DFT results

formula  space group  case  functional  remark  result
tetragonal LaRh2Si2  I4/mmm, No. 139  (101)-oriented surface, Si termination above Rh  r2SCAN  -  surface energy 1.63 J/m2
beta-Ga2O3  C2/m, No. 12  indium–lithium complex (In_Ga–Li_Ga)  HSE06  -  binding energy (positive if they attract) (In_Ga(0) + Li_Ga(0) → In_Ga–Li_Ga(0)) 0.10 eV; binding energy (positive if they attract) (In_Ga(0) + Li_Ga(-1) → In_Ga–Li_Ga(-1)) 0.07 eV; binding energy (positive if they attract) (In_Ga(0) + Li_Ga(-2) → In_Ga–Li_Ga(-2)) 0.00 eV
monoclinic CeS3  P2_1/m, No. 11  -  r²SCAN+rVV10  -  exfoliation energy 17.9 meV/Å²; exfoliation energy 49 meV/atom; layer ionisation energy 6.42 eV; layer electron affinity 5.57 eV
m-HfO2  -  calcium–yttrium complex (Ca_Hf–Y_Hf)  PBE0  the host may rearrange around Ca_Hf–Y_Hf(0); the host may rearrange around Ca_Hf–Y_Hf(-1)  transition level above valence band (0/-1) 1.16 eV
rhombohedral ClCu3S3Te  R3m, No. 160  (11-20)-oriented surface, a half layer of S termination above Cu, from the bulk band edges  r2SCAN  -  electron affinity 4.33 eV
monoclinic O4WZn2  C2/c, No. 15  cobalt at the zinc position, at the chemical potential limit most favorable to the defect  r²SCAN with HSE06 band edges  -  formation energy with Fermi level at valence band top (charge +1) 1.13 eV; formation energy with Fermi level at valence band top (charge 0) 1.33 eV; formation energy with Fermi level at valence band top (charge -1) 2.42 eV
SrAlSi  P-6m2  (0001) surface, ending in half a plane of Sr over AlSi  r2SCAN  -  tensile surface stress averaged over directions 0.7 N/m
rhombohedral BaBr2H6N2  R-3m, No. 166  -  r²SCAN+rVV10  -  nearest neighbours (N–H) 1.02 Å; nearest neighbours (H–Br) 2.73 Å; nearest neighbours (Ba–N) 2.94 Å
hexagonal AlSb3Zr5  P6_3/mcm, No. 193  (10-11)-oriented surface, Zr termination above Al  r2SCAN  -  work function 3.74 eV
rutile O2Sn  -  gallium–zinc complex (Ga_Sn–Zn_Sn)  HSE06  -  transition level above valence band (-2/-3) 2.08 eV; transition level below conduction band (-2/-3) 0.76 eV
monoclinic As2HfO8Sr  C2/m, No. 12  (001)-oriented surface, a half layer of Sr termination above O, from the bulk band edges  r2SCAN  -  electron affinity 0.71 eV
α-SnO  P4/nmm  Ga on Sn's site next to Y on Sn's site  HSE06  -  binding energy (positive if they attract) (Ga_Sn(+1) + Y_Sn(+1) → Ga_Sn–Y_Sn(+2)) 0.68 eV; binding energy (positive if they attract) (Ga_Sn(-1) + Y_Sn(+1) → Ga_Sn–Y_Sn(0)) 0.42 eV
monoclinic Cl6CsW  C2/c, No. 15  (111)-oriented surface, Cl termination above Cl, Cl, Cl and Cs  r²SCAN+U+rVV10  -  outer atoms move out from slab middle (Cl) 0.02 Å
monoclinic Ge3Ni5  C2/c, No. 15  Ge_Ni–Ni_Ge double antisite, charge: 0  r2SCAN  -  energy to exchange two nearby atoms 2.14 eV
tetragonal BeCu2Se4Si  I-42m, No. 121  aluminum at the silicon position  r²SCAN with HSE06 band edges  -  transition level above valence band (0/-1) 0.08 eV; transition level below conduction band (0/-1) 1.62 eV
orthorhombic Al2Mo3O12  Pbcn, No. 60  manganese at the molybdenum position, 8d site (0.15, 0.1, 0.38), growth conditions most favorable to the defect  r²SCAN with HSE06 band edges  -  formation energy with Fermi level at valence band top (charge 0) 2.80 eV; formation energy with Fermi level at valence band top (charge -1) 5.80 eV; formation energy with Fermi level at valence band top (charge -2) 11.04 eV